Calculated properties

| compound | space group | method | atomic volume [A^3/atom] |
|---|---|---|---|
| CaNiGe2 | Cmcm | r2SCAN+rVV10 | 18.0 |